Relaxed structures from a DFT study of the reaction Si-CH3 + H2S → Si-SH + CH4 of one molecule with one Si-CH3 bond in organosilicate glass (SiCOH) with one methyl group to each Si (modelled as Si22C22O33H66)

They can include metastable forms, forms that only their symmetry keeps from distorting, and reference structures, such as a clean host or a free molecule. Many lattices were held, and may come from another functional. Learned potentials proposed many of the starting structures, and made any amorphous part.

A cell of the film with the gas or its products, at a minimum along the reaction's path (22 C, 68 H, 33 O, 1 S and 22 Si atoms), relaxed in r2SCAN+rVV10:
146
Lattice="11.9226 0.101 -0.072 0.0994 11.7058 -0.0318 -0.0716 -0.0326 11.9666" pbc="T T T"
H 9.28 7.087 0.097
O 0.657 1.338 0.324
O 4.502 4.753 0.326
O 2.191 3.489 0.496
Si 4.608 0.582 0.747
O 6.191 0.182 0.77
O 4.486 2.187 0.815
Si 9.978 10.516 1.022
Si 3.692 3.582 1.113
O 7.027 4.559 1.121
H 4.421 7.965 1.326
H 2.807 8.696 1.307
O 10.545 0.235 1.426
H 0.208 5.522 1.505
H 2.992 6.946 1.514
H 11.943 9.13 1.519
Si 11.718 1.333 1.635
H 7.934 7.507 1.554
O 8.433 10.52 1.568
H 10.463 8.171 1.65
C 3.422 7.919 1.775
O 11.056 2.792 1.878
C 10.899 9.154 1.851
Si 7.22 11.471 2.02
O 4.011 11.641 2.031
O 9.326 4.706 2.369
Si 7.781 5.187 2.413
C 7.657 7.023 2.493
C 0.121 5.287 2.571
H 6.628 7.316 2.723
Si 10.764 4.098 2.789
C 3.678 3.938 2.918
H 1.103 4.953 2.918
H 10.89 9.306 2.937
S 7.975 1.48 2.959
H 6.818 2.163 2.98
H 11.789 6.311 3.029
H 1.348 11.433 2.985
C 0.842 0.737 3.14
H 3.324 4.954 3.124
O 6.227 10.694 3.059
H 1.689 1.418 3.261
H 4.704 3.885 3.299
H 8.295 7.424 3.288
Si 4.666 11.078 3.425
H 3.058 3.238 3.487
Si 3.506 8.2 3.598
O 7.056 4.519 3.722
O 3.847 9.78 3.893
H 1.091 8.324 4.041
H 0.251 0.766 4.062
O 4.746 7.32 4.209
O 10.768 3.62 4.348
H 4.944 1.588 4.456
C 1.947 7.841 4.525
H 1.745 6.767 4.588
C 4.494 0.645 4.781
H 3.457 0.849 5.067
H 11.284 7.503 5.246
Si 7.21 4.789 5.324
H 2.014 8.228 5.549
O 6.731 6.308 5.636
H 5.034 0.31 5.672
O 8.783 4.732 5.697
Si 5.367 7.181 5.709
H 6.341 9.423 5.717
Si 10.153 3.869 5.83
H 9.579 7.432 5.751
H 5.186 3.573 6.006
H 9.227 1.608 6.07
H 6.62 2.532 6.1
C 10.608 7.562 6.103
C 6.246 3.546 6.276
C 5.766 8.828 6.436
H 0.159 11.391 6.419
H 10.703 8.562 6.54
O 4.251 6.355 6.565
H 1.916 11.295 6.554
C 9.832 2.276 6.691
O 11.18 4.799 6.689
H 4.855 9.385 6.685
H 10.755 1.754 6.952
C 1.003 11.585 7.087
H 0.951 0.957 7.311
H 6.328 3.758 7.348
H 6.374 8.716 7.339
Si 10.987 6.271 7.365
H 9.286 2.466 7.622
H 3.687 1.116 7.777
H 2.264 4.368 7.924
H 8.483 10.606 7.881
H 3.881 3.654 8.051
Si 3.943 6.122 8.144
O 0.445 6.468 8.247
O 1.037 9.031 8.241
H 4.765 11.455 8.302
C 3.235 4.452 8.425
O 9.757 6.179 8.438
C 4.203 0.692 8.644
Si 0.862 10.594 8.635
O 2.918 7.27 8.654
H 5.008 1.381 8.924
O 5.344 6.349 8.939
C 8.512 10.928 8.928
H 8.45 0.313 8.98
Si 1.361 7.607 8.954
O 11.339 10.888 9.282
O 7.653 7.477 9.429
O 10.047 8.583 9.418
H 5.252 9.471 9.443
H 7.578 10.608 9.402
H 3.074 4.274 9.494
Si 9.239 7.176 9.612
H 11.465 3.1 9.673
H 5.486 3.691 9.744
O 2.042 10.993 9.686
Si 9.962 10.174 9.776
H 7.229 3.958 9.886
Si 3.036 0.442 10.047
Si 6.153 7.256 10.019
H 8.944 2.467 10.117
H 0.514 4.433 10.086
O 2.272 1.843 10.356
C 6.327 3.684 10.442
C 5.352 8.873 10.354
C 0.032 3.563 10.545
H 6.456 2.668 10.825
C 1.141 7.687 10.781
H 4.348 8.733 10.765
H 10.058 1.404 11.008
C 9.111 1.942 11.059
H 0.125 7.967 11.071
H 5.933 9.456 11.077
H 8.297 1.234 11.232
H 11.176 4.018 11.154
H 1.826 8.441 11.182
C 9.582 6.422 11.255
H 1.39 6.73 11.255
Si 1.255 2.523 11.432
H 9.1 5.443 11.352
H 10.656 6.28 11.4
O 6.247 6.401 11.402
O 9.857 10.289 11.389
O 3.946 11.679 11.35
Si 5.992 4.851 11.825
H 9.137 2.657 11.883

A cell of the film after the reaction, with the volatile product taken out (21 C, 64 H, 33 O, 1 S and 22 Si atoms), relaxed in r2SCAN+rVV10:
141
Lattice="11.9226 0.101 -0.072 0.0994 11.7058 -0.0318 -0.0716 -0.0326 11.9666" pbc="T T T"
H 9.361 7.445 0.035
O 4.598 4.673 0.157
O 2.218 3.558 0.326
O 0.718 1.372 0.391
O 6.141 0.125 0.572
Si 4.557 0.522 0.619
O 4.436 2.125 0.67
Si 3.72 3.562 0.954
Si 10.07 10.55 0.991
O 7.046 4.587 1.178
H 4.363 7.697 1.308
H 2.803 8.538 1.286
O 8.455 10.55 1.28
O 10.525 0.32 1.389
H 0.235 5.547 1.579
H 2.869 6.797 1.591
H 7.971 7.5 1.624
Si 11.732 1.369 1.668
C 3.376 7.748 1.784
H 11.956 9.204 1.779
Si 7.234 11.466 1.791
O 11.089 2.832 1.932
H 10.458 8.269 1.852
O 4.026 11.588 1.939
C 10.888 9.261 2.019
O 9.35 4.74 2.437
Si 7.796 5.196 2.477
C 0.15 5.313 2.646
C 7.665 7.03 2.562
S 7.971 1.51 2.678
C 3.717 3.904 2.762
H 6.632 7.328 2.763
H 6.773 2.08 2.901
Si 10.786 4.129 2.856
O 6.302 10.678 2.878
H 3.366 4.915 2.99
H 1.131 4.973 2.991
H 1.308 11.405 3.002
H 4.742 3.837 3.143
H 11.826 6.339 3.104
H 10.788 9.493 3.085
C 0.808 0.707 3.182
H 3.093 3.193 3.314
Si 4.744 11.016 3.298
H 1.659 1.375 3.352
H 8.287 7.437 3.368
Si 3.53 8.127 3.585
O 7.067 4.486 3.76
O 3.976 9.694 3.774
H 0.193 0.712 4.088
H 1.132 8.408 4.1
O 4.728 7.21 4.225
H 5.008 1.518 4.364
O 10.783 3.642 4.412
C 1.983 7.905 4.572
C 4.581 0.561 4.677
H 1.736 6.845 4.689
H 3.546 0.743 4.984
H 11.39 7.407 5.249
Si 7.187 4.723 5.368
H 5.139 0.219 5.554
H 9.652 7.286 5.615
H 2.101 8.326 5.578
O 6.7 6.236 5.697
Si 5.328 7.099 5.737
H 6.278 9.349 5.717
O 8.75 4.654 5.773
Si 10.137 3.818 5.893
H 9.292 1.519 5.997
H 5.149 3.492 5.999
C 10.643 7.472 6.044
H 6.585 2.451 6.085
H 0.173 11.311 6.203
C 6.207 3.46 6.278
H 10.66 8.491 6.443
C 5.697 8.764 6.439
H 1.926 11.176 6.363
O 4.209 6.275 6.593
C 9.838 2.182 6.678
H 4.777 9.318 6.662
O 11.123 4.738 6.809
C 1.016 11.512 6.873
H 0.989 0.89 7.048
H 10.765 1.682 6.968
H 6.28 3.648 7.355
Si 10.95 6.253 7.391
H 6.292 8.678 7.354
H 9.235 2.31 7.585
H 3.712 1.162 7.715
H 2.226 4.307 8.045
O 0.966 9.009 8.138
H 3.861 3.636 8.191
Si 3.892 6.098 8.178
O 0.391 6.454 8.303
H 8.312 11.302 8.317
H 4.795 11.523 8.286
O 9.691 6.274 8.43
C 3.199 4.438 8.531
Si 0.829 10.592 8.458
C 4.19 0.745 8.607
O 2.87 7.274 8.632
H 4.96 1.452 8.936
Si 1.318 7.631 8.93
O 5.292 6.335 8.973
O 11.306 10.981 9.078
O 9.908 8.758 9.249
O 7.574 7.564 9.377
C 8.494 11.264 9.396
Si 9.172 7.33 9.549
H 5.123 9.447 9.54
O 2.011 10.984 9.504
H 5.975 3.655 9.647
H 3.058 4.313 9.61
H 8.486 0.587 9.792
Si 10.01 10.295 9.784
Si 2.964 0.439 9.948
H 11.203 2.923 9.857
H 7.616 10.819 9.876
H 0.25 4.3 9.978
Si 6.117 7.255 10.027
H 7.667 3.868 10.131
O 2.157 1.812 10.27
C 5.259 8.826 10.431
C 6.661 3.63 10.498
C 11.787 3.576 10.515
C 1.113 7.826 10.749
H 6.679 2.613 10.906
H 4.267 8.637 10.851
H 0.113 8.16 11.036
H 1.825 8.583 11.098
C 9.586 6.698 11.229
H 5.83 9.409 11.162
H 11.107 3.989 11.267
H 10.661 6.522 11.321
H 1.336 6.89 11.276
O 3.826 11.621 11.261
Si 1.214 2.526 11.391
H 9.075 5.752 11.437
O 6.337 6.371 11.376
O 10.248 10.216 11.391
Si 6.117 4.816 11.8

A cell of the film after the reaction, with the volatile product taken out (21 C, 64 H, 33 O, 1 S and 22 Si atoms), relaxed in r2SCAN+rVV10:
141
Lattice="11.9226 0.101 -0.072 0.0994 11.7058 -0.0318 -0.0716 -0.0326 11.9666" pbc="T T T"
H 9.482 7.41 -0.001
O 4.588 4.688 0.177
O 2.211 3.578 0.316
O 0.726 1.389 0.423
O 6.145 0.146 0.649
Si 4.558 0.537 0.668
O 4.417 2.136 0.657
Si 3.707 3.57 0.962
Si 10 10.533 0.975
O 10.447 0.336 1.219
O 7.047 4.547 1.172
H 4.514 7.839 1.33
H 2.881 8.522 1.269
O 8.397 10.523 1.317
H 0.132 5.517 1.444
H 3.112 6.788 1.533
H 7.979 7.487 1.512
Si 11.646 1.354 1.625
C 3.512 7.779 1.77
H 11.939 9.272 1.779
O 10.964 2.803 1.885
Si 7.19 11.426 1.884
H 8.415 1.984 2.003
H 10.459 8.319 1.952
O 4.009 11.627 1.991
C 10.879 9.325 2.052
O 9.304 4.729 2.463
Si 7.76 5.22 2.464
C 0.12 5.281 2.513
C 7.662 7.058 2.465
H 6.635 7.381 2.655
C 3.698 3.882 2.774
Si 10.757 4.121 2.813
H 1.118 4.926 2.785
O 6.243 10.625 2.946
S 7.764 1.397 3.023
H 3.364 4.892 3.028
H 11.847 6.308 2.99
H 1.188 11.387 2.994
H 10.808 9.613 3.107
C 0.615 0.654 3.192
H 4.723 3.78 3.15
H 3.063 3.166 3.307
H 8.286 7.48 3.261
Si 4.691 11.026 3.356
H 1.403 1.358 3.483
Si 3.567 8.126 3.583
O 7.008 4.594 3.767
O 3.878 9.722 3.817
H 11.841 0.67 3.96
H 1.143 8.242 3.999
O 4.806 7.287 4.25
H 5.034 1.505 4.408
O 10.824 3.649 4.371
C 2 7.775 4.498
H 1.809 6.7 4.577
C 4.556 0.575 4.729
H 3.522 0.804 5.01
H 11.415 7.422 5.235
Si 7.204 4.785 5.37
H 2.052 8.177 5.517
H 5.076 0.217 5.624
H 9.677 7.325 5.604
O 8.784 4.682 5.703
Si 10.162 3.837 5.847
O 6.752 6.299 5.755
Si 5.38 7.164 5.77
H 6.328 9.413 5.769
H 9.311 1.538 5.967
H 5.182 3.554 6.027
C 10.671 7.492 6.032
H 6.615 2.51 6.082
C 6.243 3.517 6.293
H 0.152 11.352 6.289
H 10.706 8.507 6.441
H 1.907 11.206 6.422
C 5.737 8.827 6.483
C 9.847 2.21 6.646
O 4.242 6.339 6.6
H 4.813 9.378 6.692
O 11.155 4.75 6.761
H 10.771 1.716 6.954
C 1.004 11.532 6.952
H 0.984 0.906 7.153
H 6.332 3.696 7.37
Si 10.964 6.254 7.365
H 6.319 8.742 7.406
H 9.233 2.353 7.542
H 3.728 1.111 7.753
H 2.246 4.313 7.953
H 3.878 3.639 8.119
Si 3.903 6.103 8.172
O 0.976 9.001 8.162
O 0.387 6.448 8.308
H 8.371 11.286 8.252
H 4.833 11.496 8.34
O 9.685 6.242 8.382
C 3.208 4.43 8.464
Si 0.84 10.577 8.518
C 4.213 0.713 8.65
O 2.87 7.257 8.654
Si 1.318 7.617 8.946
H 4.97 1.437 8.97
O 5.29 6.316 8.995
O 9.915 8.719 9.197
O 11.327 10.943 9.171
C 8.505 11.231 9.337
O 7.584 7.53 9.373
H 3.041 4.277 9.536
Si 9.183 7.291 9.514
H 5.146 9.43 9.551
O 2.035 10.952 9.556
H 5.918 3.643 9.652
H 8.493 0.549 9.75
H 11.229 2.861 9.832
Si 9.991 10.239 9.778
H 7.602 10.789 9.772
H 0.261 4.248 9.929
Si 2.99 0.409 9.994
Si 6.131 7.234 10.037
H 7.619 3.836 10.11
O 2.179 1.784 10.301
C 5.288 8.812 10.444
C 11.797 3.537 10.481
C 6.617 3.607 10.492
C 1.112 7.802 10.768
H 6.628 2.587 10.893
H 4.299 8.633 10.876
H 0.11 8.131 11.058
H 1.822 8.56 11.117
H 11.101 3.962 11.212
H 10.704 6.425 11.221
C 9.634 6.648 11.182
H 5.87 9.396 11.165
H 1.339 6.866 11.29
O 3.85 11.599 11.31
Si 1.224 2.519 11.396
H 9.091 5.727 11.416
O 6.36 6.348 11.383
O 10.123 10.089 11.392
Si 6.106 4.798 11.804

A cell of the film after the gas was taken out (22 C, 66 H, 33 O and 22 Si atoms), relaxed in r2SCAN+rVV10:
143
Lattice="11.9226 0.101 -0.072 0.0994 11.7058 -0.0318 -0.0716 -0.0326 11.9666" pbc="T T T"
O 2.212 3.657 0.083
O 0.774 1.433 0.21
O 6.16 0.239 0.378
Si 4.576 0.614 0.442
O 4.418 2.217 0.473
Si 3.704 3.657 0.736
Si 10.064 10.595 0.81
O 7.012 4.607 1.028
O 10.559 0.365 1.15
H 2.979 8.789 1.091
O 8.453 10.641 1.078
H 4.579 8.033 1.158
H 3.13 7.04 1.33
H 8.052 7.481 1.439
Si 11.775 1.387 1.472
H 8.404 2.058 1.551
H 0.258 5.581 1.578
C 3.569 8.009 1.586
H 11.937 9.261 1.639
Si 7.281 11.633 1.6
H 10.436 8.335 1.736
O 11.126 2.841 1.777
O 4.066 11.691 1.778
C 10.869 9.329 1.878
C 7.852 1.497 2.311
O 9.319 4.664 2.266
Si 7.789 5.197 2.321
C 7.736 7.036 2.385
C 3.67 4.028 2.537
C 0.094 5.327 2.631
H 6.717 7.376 2.591
H 7.042 2.142 2.669
Si 10.76 4.097 2.732
H 3.297 5.037 2.735
O 6.371 10.869 2.735
H 1.371 11.398 2.751
H 4.689 3.98 2.937
H 10.772 9.587 2.939
C 0.842 0.681 2.974
H 8.536 1.317 3.149
H 3.046 3.318 3.091
H 1.052 5.014 3.055
H 11.695 6.335 3.081
H 1.674 1.36 3.186
H 8.378 7.426 3.183
Si 4.813 11.19 3.151
Si 3.63 8.316 3.406
O 7.048 4.537 3.621
O 4.065 9.872 3.686
H 1.208 8.578 3.83
H 0.217 0.627 3.871
H 5.09 1.719 4.142
O 4.792 7.366 4.063
O 10.706 3.546 4.269
H 1.785 6.983 4.349
C 2.038 8.046 4.307
C 4.642 0.781 4.485
H 3.607 0.989 4.774
H 11.509 7.624 5.129
Si 7.194 4.817 5.22
H 9.761 7.355 5.344
H 2.117 8.407 5.34
H 5.181 0.458 5.382
O 6.746 6.347 5.519
O 8.762 4.731 5.608
Si 5.38 7.22 5.575
H 6.333 9.465 5.596
Si 10.131 3.872 5.757
H 5.152 3.614 5.885
C 10.698 7.591 5.86
H 6.584 2.579 6.038
H 9.235 1.608 6.096
H 0.13 11.426 6.073
C 6.206 3.597 6.177
H 1.888 11.278 6.171
H 10.603 8.585 6.308
C 5.756 8.868 6.312
O 4.261 6.38 6.416
H 4.839 9.419 6.549
O 11.172 4.838 6.555
C 9.821 2.317 6.691
C 0.996 11.605 6.719
H 0.979 0.978 6.919
H 10.744 1.817 6.995
H 6.269 3.837 7.243
Si 10.995 6.338 7.177
H 6.356 8.763 7.221
H 3.755 1.197 7.54
H 9.252 2.543 7.6
H 2.254 4.394 7.792
H 3.875 3.71 8.017
Si 3.922 6.176 7.994
O 0.988 9.076 7.952
O 0.427 6.52 8.11
H 4.843 11.572 8.133
O 9.728 6.327 8.208
H 8.318 11.338 8.172
C 3.205 4.52 8.319
Si 0.846 10.655 8.291
C 4.23 0.793 8.44
O 2.903 7.354 8.449
Si 1.348 7.7 8.744
H 4.991 1.51 8.768
O 5.311 6.383 8.816
O 11.333 11.028 8.937
O 9.93 8.804 9.044
O 7.61 7.589 9.184
C 8.523 11.315 9.248
Si 9.209 7.368 9.343
O 2.043 11.035 9.323
H 3.015 4.406 9.392
H 5.207 9.506 9.374
H 6.017 3.701 9.472
H 8.542 0.643 9.623
Si 10.032 10.327 9.619
H 11.173 2.892 9.688
H 0.199 4.286 9.729
Si 2.991 0.494 9.772
H 7.648 10.895 9.755
Si 6.159 7.298 9.857
H 7.7 3.886 9.996
O 2.174 1.869 10.063
C 11.763 3.58 10.305
C 6.682 3.665 10.339
C 5.319 8.878 10.263
C 1.147 7.881 10.566
H 6.671 2.647 10.745
H 4.317 8.701 10.665
H 0.149 8.213 10.863
H 1.862 8.633 10.918
C 9.642 6.728 11.017
H 5.886 9.449 11.007
H 11.096 4.011 11.059
H 10.716 6.541 11.094
H 1.372 6.939 11.08
O 3.833 11.69 11.099
Si 1.226 2.581 11.18
H 9.121 5.79 11.231
O 6.398 6.411 11.203
O 10.257 10.198 11.223
Si 6.127 4.865 11.625
H 9.364 7.448 11.791
O 4.525 4.726 11.906

A cell of the film with the gas or its products, at a minimum along the reaction's path (22 C, 68 H, 33 O, 1 S and 22 Si atoms), relaxed in r2SCAN+rVV10:
146
Lattice="11.7805 -0.0868 0.4694 -0.0951 12.0112 -0.5051 0.4679 -0.5009 11.1745" pbc="T T T"
O 1.019 5.456 -0.069
O 0.698 10.96 0.247
H 10.607 1.142 0.404
H 5.338 8.184 0.506
Si 2.443 5.585 0.717
Si 2.262 10.828 0.66
H 10.35 3.279 0.903
H 7.904 9.184 0.881
O 2.705 7.147 1.039
H 9.474 4.796 1.131
H 5.091 9.835 1.067
H 3.078 1.186 1.151
C 8.783 8.606 1.186
H 9.785 -0.111 1.339
H 7.103 11.343 1.274
O 7.231 2.736 1.377
C 5.042 8.786 1.369
C 9.834 3.896 1.644
H 8.422 7.685 1.658
C 3.143 0.338 1.838
S 5.765 5.799 1.819
O 2.359 9.642 1.767
H 4.207 0.104 1.948
H 9.329 9.193 1.925
Si 3.333 8.337 1.965
H 0.919 1.338 2.116
H 2.356 3.506 2.064
H 5.776 4.49 2.11
H 5.801 8.639 2.145
C 6.696 11.707 2.222
C 2.372 4.582 2.261
H 10.579 4.229 2.373
H 6.109 0.519 2.492
Si 8.404 3.078 2.483
C 0.137 1.784 2.727
H 0.234 2.87 2.673
H 6.125 10.906 2.697
H 2.771 0.642 2.818
H 10.954 1.424 2.769
H 1.47 4.831 2.83
H 3.236 4.793 2.897
H 6.234 6.136 3.029
O 8.785 1.643 3.171
H 11.268 8.85 3.312
O 9.182 11.245 3.541
H 8.006 5.214 3.685
Si 8.099 0.334 3.834
C 3.254 7.875 3.758
C 7.866 4.152 3.904
H 3.848 6.983 3.976
H 2.218 7.674 4.051
H 9.753 8.308 4.06
H 6.84 3.988 4.244
C 10.658 8.903 4.222
H 3.436 11.204 4.251
H 3.626 8.69 4.391
Si 0.189 1.237 4.47
H 4.635 0.57 4.602
Si 10.259 10.658 4.617
O 11.618 11.55 4.575
H 8.524 3.905 4.748
H 7.431 9.007 4.927
H 0.531 5.298 4.971
H 11.221 8.438 5.035
O 1.635 1.576 5.132
H 4.163 4.893 5.201
C 4.026 0.001 5.31
O 7.409 0.689 5.27
H 1.358 9.832 5.313
H 4.601 11.561 5.544
H 6.499 10.369 5.555
O 10.786 1.905 5.76
C 7.07 9.483 5.848
H 1.609 4.242 5.9
C 1.029 5.17 5.939
H 1.719 6.009 6.064
O 9.576 10.834 6.099
Si 2.781 1.057 6.163
C 4.523 5.004 6.23
H 5.483 5.528 6.204
O 6.056 2.676 6.337
H 6.39 8.781 6.339
H 7.745 6.377 6.358
C 1.21 9.516 6.35
H 1.683 8.538 6.475
Si 7.163 1.535 6.617
O 3.456 2.397 6.79
H 3.807 5.629 6.77
Si 8.505 9.928 6.929
Si 4.743 3.358 7.023
H 11.916 9.305 6.989
O 8.538 2.201 7.105
Si 10.154 2.333 7.193
O 2.062 0.224 7.358
O 10.412 3.921 7.391
H 8.162 5.053 7.446
C 7.923 6.119 7.409
O 9.307 8.608 7.385
Si 1.895 10.754 7.528
Si 11.518 5.055 7.713
O 10.761 6.497 7.705
O 6.566 0.589 7.796
H 5.059 7.941 7.832
O 3.418 10.336 7.944
H 6.996 6.285 7.967
Si 9.31 7.139 8.067
O 8.037 10.742 8.267
H 10.724 0.293 8.425
H 1.37 7.694 8.478
C 10.831 1.368 8.594
O 4.987 3.519 8.622
H 11.894 1.576 8.752
H 2.771 6.648 8.803
O 0.961 10.882 8.843
C 5.232 8.295 8.852
H 7.766 3.664 9.047
H 6.313 8.351 9.022
Si 4.434 9.938 9.146
Si 6.986 -0.186 9.164
O 12.099 4.768 9.213
H 2.234 2.471 9.317
C 1.895 7.128 9.254
O 5.579 11.097 9.252
H 10.296 1.62 9.514
H 4.83 7.538 9.533
H 3.226 1.061 9.711
O 9.21 7.338 9.677
C 2.956 2.07 10.037
Si 0.766 5.853 9.96
H 2.247 7.83 10.012
Si 4.433 3.169 10.115
H 9.192 3.545 10.083
C 8.102 3.64 10.086
O 7.579 0.828 10.275
O 11.202 8.961 10.415
H 7.854 4.605 10.544
O 3.598 9.895 10.527
Si 11.895 10.416 10.643
H 9.87 -0.402 10.794
O 4.069 4.573 10.857
Si 10.255 7.718 10.874
H 2.442 1.998 11.001
Si 7.26 2.274 10.985
O 5.642 2.476 10.958
O 11.229 6.435 11.114
C 10.677 -0.376 11.531

A cell of the film with the gas or its products, at a minimum along the reaction's path (22 C, 68 H, 33 O, 1 S and 22 Si atoms), relaxed in r2SCAN+rVV10:
146
Lattice="11.7805 -0.0868 0.4694 -0.0951 12.0112 -0.5051 0.4679 -0.5009 11.1745" pbc="T T T"
O 1.097 5.497 0.153
O 0.83 10.944 0.226
S 6.128 7.22 0.371
C 10.308 0.172 0.49
H 10.67 1.204 0.489
Si 2.629 5.442 0.727
H 8.031 9.43 0.735
Si 2.369 10.649 0.657
O 3.127 6.929 1.148
C 8.908 8.901 1.122
H 7.364 11.69 1.101
H 3.424 0.893 1.227
O 7.343 2.607 1.272
H 10.277 3.654 1.349
H 9.973 -0.065 1.505
H 9.295 5.119 1.451
H 8.553 8.055 1.719
O 2.322 9.388 1.677
H 2.646 3.224 1.829
H 9.44 9.588 1.782
H 4.153 11.783 1.8
C 3.262 0.089 1.954
H 0.765 1.322 2.038
C 9.608 4.225 2.002
C 2.803 4.262 2.132
C 6.868 11.795 2.07
Si 2.927 8.03 2.348
H 6.125 0.469 2.425
H 6.479 10.819 2.377
Si 8.13 3.257 2.549
H 3.829 4.335 2.515
H 5.218 8.968 2.546
H 0.384 2.956 2.621
C 0.133 1.897 2.719
H 2.717 0.489 2.811
H 10.875 1.688 2.877
H 10.197 4.561 2.863
H 6.64 5.177 2.896
H 2.118 4.471 2.958
H 0.838 6.909 3.092
C 4.542 8.393 3.185
H 11.322 9.001 3.209
O 8.599 1.972 3.457
C 6.945 4.312 3.5
H 5.054 7.464 3.459
O 9.313 11.518 3.48
C 1.749 7.291 3.566
Si 8.105 0.471 3.836
H 6.05 3.741 3.766
H 9.746 8.507 3.851
H 2.253 6.45 4.057
H 4.375 8.964 4.106
C 10.662 9.057 4.082
H 3.475 11.142 4.298
H 7.39 4.676 4.432
H 1.457 7.988 4.352
Si 0.294 1.338 4.456
Si 10.316 10.8 4.548
H 4.746 0.438 4.613
O 11.698 11.655 4.582
H 7.618 8.932 4.815
H 11.153 8.545 4.913
O 1.801 1.616 4.996
H 4.188 4.961 5.179
C 4.094 -0.065 5.332
O 7.353 0.53 5.283
H 0.793 4.864 5.262
H 1.471 9.842 5.394
H 6.582 10.18 5.504
H 4.63 11.497 5.6
O 10.991 2.043 5.835
C 7.229 9.334 5.758
O 9.615 10.866 6.028
Si 2.875 1.081 6.093
H 5.609 5.53 6.073
C 4.64 5.031 6.174
H 6.614 8.555 6.215
O 6.175 2.669 6.254
C 1.181 4.905 6.285
H 1.834 5.78 6.357
H 7.904 6.403 6.383
C 1.207 9.617 6.433
H 1.781 4.007 6.454
Si 7.21 1.474 6.581
O 3.579 2.41 6.708
H 1.572 8.614 6.674
H 3.999 5.659 6.797
Si 4.87 3.368 6.929
Si 8.61 9.884 6.856
O 8.625 2.099 7.004
H 11.896 9.511 6.975
Si 10.218 2.302 7.237
O 2.068 0.325 7.285
C 8.057 6.176 7.444
O 9.499 8.631 7.373
H 8.262 5.106 7.525
H 4.888 8.084 7.524
Si 1.911 10.901 7.545
O 10.409 3.874 7.605
O 10.902 6.45 7.721
O 6.582 0.589 7.791
Si 11.559 4.968 7.923
H 7.124 6.391 7.974
O 3.427 10.502 7.984
Si 9.482 7.165 8.071
O 8.06 10.678 8.171
H 10.831 0.194 8.331
O 5.121 3.5 8.527
C 10.827 1.251 8.606
H 1.542 7.617 8.594
C 5.182 8.324 8.55
H 6.274 8.361 8.604
H 2.833 6.418 8.85
H 11.845 1.525 8.899
O 1.006 11.107 8.87
H 7.974 3.631 9.007
Si 7.038 -0.241 9.114
Si 4.469 9.936 9.095
H 4.853 7.512 9.203
O 5.651 11.05 9.249
H 2.344 2.271 9.253
C 2.047 7 9.344
H 10.178 1.366 9.478
O 12.014 4.776 9.485
H 3.47 0.942 9.555
O 9.416 7.354 9.691
C 3.133 1.916 9.922
Si 4.544 3.092 9.992
H 9.347 3.443 10.108
C 8.261 3.565 10.058
H 2.528 7.666 10.065
O 7.679 0.756 10.207
Si 0.84 5.869 10.154
O 11.351 9.052 10.316
H 8.013 4.517 10.539
O 3.712 9.761 10.514
H 7.577 6.758 10.626
O 4.086 4.497 10.682
Si 12 10.509 10.658
H 5.799 5.933 10.804
H 2.687 1.766 10.912
Si 7.365 2.206 10.902
O 5.753 2.447 10.86
Si 10.418 7.849 10.889
H 9.915 -0.39 10.991
O 11.392 6.609 11.307
